Computed values

2H-molybdenum diselenide, antimony atom occupying a selenium lattice site by r2SCAN+rVV10 with HSE06 band edges + a hydrogenic model with r2SCAN's band mass (remark: this method missed its lab check) → (0/-) CTL above the VBM 0.08 eV, (0/-) CTL below the CBM 1.31 eV
Si-substitutional N in freestanding ML MoSi2N4 by r2SCAN+rVV10 (remark: such values missed their lab check) → (0/-) CTL above the VBM 0.89 eV, (0/-) CTL below the CBM 1.01 eV, (0/-1) transition level referenced to vacuum -4.58 eV
baddeleyite-type hafnium oxide, tellurium atom occupying an oxygen lattice site, on O bonded to 4 Hf at 2.20 Å on average, magnetization 0 μB per cell at charge +6 and 1 μB per cell at charge +5 by DD-r2SCAN (remark: it has rearranged away from the named sites; one charge is never the lowest (negative U); an unsure charge correction) → (6+/5+) CTL above the VBM 1.55 eV, (6+/5+) CTL below the CBM 5.03 eV
α-quartz silica (space group P3_221), bismuth atom occupying a silicon lattice site, overall spin moment 0 μB when the defect charge is +1, 1 μB when it is 0 by HISS (remark: this method missed its lab check) → (+/0) CTL above the VBM 2.89 eV, (+/0) CTL below the CBM 6.08 eV
adsorbed In atom (In_ad) on free-standing monolayer 1T-HfS2 by HSE06 hybrid DFT (remark: the defect holds the carrier little better than the perfect sheet does; such values missed their lab check) → (2+/+) CTL above the VBM -0.48 eV, (2+/+) CTL below the CBM 2.67 eV, (+2/+1) transition level referenced to vacuum -7.54 eV
4H-SiC (space group P63mc), vacancy of C next to a vacancy of C, in its lowest form at each charge by r2SCAN meta-GGA (remark: its two charges lie on unlike sites or axes; not checked against measurements) → (+/0) CTL above the VBM 1.37 eV, pressure derivative of the (+1/0) level position above the valence-band maximum 4 meV/GPa, pressure coefficient of the depth of the (+1/0) charge transition level below the conduction band edge -2 meV/GPa
rhombohedral molybdenum disulfide, sodium atom occupying a molybdenum lattice site by r2SCAN+rVV10 with HSE06 band edges → (0/-) CTL above the VBM 0.23 eV, (0/-) CTL below the CBM 1.19 eV, (-/2-) CTL above the VBM 0.86 eV, (-/2-) CTL below the CBM 0.56 eV
N on Se's site beside a vacancy of Se across the layer in free-standing monolayer 2H-WSe2 by r2SCAN+rVV10+SOC (remark: such values missed their lab check) → (+/0) CTL above the VBM 0.23 eV, (+/0) CTL below the CBM 1.18 eV, (+1/0) transition level referenced to vacuum -4.86 eV, (0/-) CTL above the VBM 1.17 eV, (0/-) CTL below the CBM 0.24 eV, (0/-1) transition level referenced to vacuum -3.92 eV
alpha-Al2O3 (space group R-3c), P on O's site by DD-RSH-CAM (remark: an unsure finite-size correction; the carriers may be the host's own; a charge may not be stable; the host's gap may be too wide; this method missed its lab check) → (7+/5+) CTL above the VBM 2.31 eV, (7+/5+) CTL below the CBM 7.67 eV
α-silicon nitride, germanium atom occupying a silicon lattice site, at the 6c position, 4 × N at ⟨d⟩ = 1.74 Å by r2SCAN with HSE06 band edges (remark: the host's gap may be too narrow) → (0/2-) CTL above the VBM 4.97 eV, (0/2-) CTL below the CBM 1.16 eV
wurtzite GaN (space group P63mc), Sb on N's site, in its lowest form at each charge by DD-r2SCAN (remark: not checked against measurements) → (+/0) CTL above the VBM 1.24 eV, pressure derivative of the (+1/0) level position above the valence-band maximum 5 meV/GPa, pressure coefficient of the depth of the (+1/0) charge transition level below the conduction band edge 33 meV/GPa
diamond cubic silicon (space group Fd-3m), defect pair of substitutional silver and the hydrogen interstitial, overall spin moment 2 μB when the defect charge is 0, 1 μB when it is -1 by r2SCAN meta-GGA (remark: the spin is unsure; this method missed its lab check) → (0/-) CTL above the VBM 0.56 eV, (0/-) CTL below the CBM 0.22 eV
alpha-gallium oxide, cobalt interstitial by HSE06 hybrid DFT (remark: a lower state may be missing; less sure for a partly filled d or f shell; a charge may not be stable; the carriers may be the host's own; the host's gap may be too narrow; this method missed its lab check) → (4+/3+) CTL above the VBM 0.09 eV, (4+/3+) CTL below the CBM 4.55 eV
monoclinic ZrO2 (space group P21/c), interstitial N, in its lowest form at each charge by HSE06 hybrid DFT (remark: not checked against measurements) → (2+/+) CTL above the VBM 2.11 eV, pressure derivative of the (+2/+1) level position above the valence-band maximum -18 meV/GPa, pressure coefficient of the depth of the (+2/+1) charge transition level below the conduction band edge 14 meV/GPa
MgO (space group Fm-3m), Pt on Mg's site, in its lowest form at each charge by r2SCAN meta-GGA (remark: not checked against measurements) → (2+/+) CTL above the VBM 1.98 eV, pressure derivative of the (+2/+1) level position above the valence-band maximum 1 meV/GPa, pressure coefficient of the depth of the (+2/+1) charge transition level below the conduction band edge 61 meV/GPa
lead zirconate (space group Pbam), phosphorus atom occupying a zirconium lattice site by r2SCAN with HSE06 band edges (remark: the host's gap is unsure; this method missed its lab check) → (+/-) CTL above the VBM 3.19 eV, (+/-) CTL below the CBM 0.66 eV
indium gallium zinc oxide (space group R3m), tantalum atom occupying an indium lattice site by HSE06 + a hydrogenic model with r2SCAN's band mass (remark: spin-orbit coupling matters here, and is left out; less sure for a partly filled d or f shell; the host's gap may be too narrow) → (2+/+) CTL above the VBM 2.93 eV, (2+/+) CTL below the CBM 0.11 eV, (+/0) CTL above the VBM 3.01 eV, (+/0) CTL below the CBM 0.03 eV
α-germanium selenide (space group Pnma), ruthenium atom occupying a germanium lattice site by r2SCAN+rVV10 with HSE06 band edges (remark: less sure for a partly filled d or f shell; a charge may not be stable) → (0/-) CTL above the VBM 0.89 eV, (0/-) CTL below the CBM 0.46 eV, (-/2-) CTL above the VBM 1.01 eV, (-/2-) CTL below the CBM 0.35 eV
N-site Co substitutional in a freestanding hexagonal BN sheet by dielectric-dependent range-separated hybrid r2SCAN (remark: such values missed their lab check) → (+/0) CTL above the VBM 2.64 eV, (+1/0) transition level referenced to vacuum -5.21 eV, (0/-) CTL above the VBM 6.05 eV, (0/-1) transition level referenced to vacuum -1.79 eV
diamond (carbon), substitutional selenium by r2SCAN with HSE06 band edges (remark: an unsure finite-size correction; the host's gap may be too narrow) → (2+/+) CTL above the VBM 2.85 eV, (2+/+) CTL below the CBM 2.44 eV
ordered In0.75Al0.25As (space group P-43m), chlorine atom occupying an arsenic lattice site, ordered alloy by HSE06 hybrid DFT (remark: spin-orbit coupling matters here, and is left out) → (2+/0) CTL above the VBM 0.96 eV, (2+/0) CTL below the CBM 0.08 eV
wurtzite aluminum nitride (space group P6_3mc), carbon interstitial, overall spin moment 1 μB when the defect charge is +1, 2 μB when it is 0 by HISS (remark: the spin is unsure; this method missed its lab check) → (+/0) CTL above the VBM 3.26 eV, (+/0) CTL below the CBM 3.36 eV
Ti on W's site in free-standing monolayer 2H-WS2 by dielectric-dependent range-separated hybrid r2SCAN (remark: such values missed their lab check) → (0/-) CTL above the VBM 1.17 eV, (0/-) CTL below the CBM 1.76 eV, (0/-1) transition level referenced to vacuum -5.27 eV, (-/2-) CTL above the VBM 2.24 eV, (-/2-) CTL below the CBM 0.69 eV, (-1/-2) transition level referenced to vacuum -4.19 eV
ordered Hf0.5Zr0.5O2 (space group P2_1), gallium atom occupying a zirconium lattice site, ordered alloy by HSE06 hybrid DFT (remark: the host's gap may be too narrow; not checked against measurements) → (+/-) CTL above the VBM 1.22 eV, (+/-) CTL below the CBM 4.53 eV